Within SevenNet-0+D3(BJ) (machine-learned potential), monoclinic AlGaIn2O6 [#8] is found to have a formation energy of -2.00 eV/atom.

Within PBE+D3(BJ), hexagonal ReMo3S8 [#187] (+2% (0001) biaxial strain) is found to have a cell parameter a of 3.209 angstrom, a unit-cell edge length c of 23.77 angstrom, a mass per unit volume of 5.723 g/cm3, a mean distance to the closest neighbouring atom of 2.407 angstrom, a shortest S–X distance (X in the first shell) of 2.389 angstrom and a longest center-to-vertex distance in the S coordination polyhedron of 2.413 angstrom.

NaYAsBr [R3m] (at 6 GPa) was studied in PET-OMAD-S (machine-learned potential), where its average volume per atom equals 23.0 Å³ per atom.

Within EAM (force field), TiCu [R-3m] (remark: doubtful: it relaxed to a cell whose proportions differ from the given one's by over 8%; without LO-TO splitting) is found to have a highest optical phonon frequency at Γ of 284 cm^-1.

trigonal Cd2CaAs2 [#164] was studied in PET-MAD-S 1.6 (machine-learned potential), where its K0 equals 52 GPa.

Within PET-MAD-S 1.6 (machine-learned potential), orthorhombic ZnNa2Ge [#63] (sheared by +2.4% between the [010] and [100] axes) is found to have a ΔE vs. the undeformed cell of 0.414 meV per atom and a τ_shear of 0.250 GPa.

Within DFT (PBE), tetragonal Al2GaAs3 [#119] ((001) in-plane biaxial strain of +2%, no out-of-plane cell relaxation) is found to have a calculated E_gap of 0.78 eV.

monoclinic Zn3S2Se [#10] was studied in DFT (PBEsol), where its formation energy equals -0.50 eV/atom.

monoclinic Mo3WN4 [#10] was studied in DFT (PBE), where its K0 equals 358 GPa.

trigonal Zn2SSe [#156] (+0.5% (0001) biaxial strain) was studied in HSE06@PBE, where its calculated E_gap equals 2.39 eV.

MgZn3O4 [P3m1] (-2% uniaxial strain along [0001]) was studied in rigid-ion Morse (force field), where its average volume per atom equals 11.7 Å³ per atom.

NbGeO4 [I-4m2] was studied in PET-OMAD-S (machine-learned potential), where its Hill shear modulus equals 48.37 GPa, its modulus of elasticity (Hill average) equals 130.2 GPa, its elastic constant C11 equals 255.9 GPa, its elastic constant C12 equals 75.54 GPa, its elastic constant C13 equals 101.2 GPa and its elastic constant C33 equals 200.9 GPa.

Within DFT (PBE), orthorhombic NbTaO5 [#25] is found to have a me* of 0.68 m_0.

Within DFT (PBE), hexagonal Ag4Zr3Ge2 [#189] (-2% (0001) biaxial strain) is found to have a calculated E_gap of 0.00 eV.

Within DFT (PBE), tetragonal PbZnS2 [#123] is found to have an average volume per atom of 22.4 Å³ per atom.

tetragonal NiPd2MoGe2 [#115] was studied in MACE-MPA-0 (machine-learned potential), where its elastic constant C44 equals 20.41 GPa and its VRH Poisson's ratio equals 0.416.